First-principles data

r²SCAN run on sodium hexafluorovanadate(III) (Ia-3, no. 206) finished: ν of the most intense IR absorption = 490 cm^-1, maximum IR mode intensity = 1023 km/mol per formula unit, total integrated infrared absorption intensity per unit volume = 15.59 km/mol per Å³, strength of the most intense infrared absorption line normalised to the summed strength of all lines = 50 %, highest Γ-point phonon frequency without LO–TO splitting = 527 cm^-1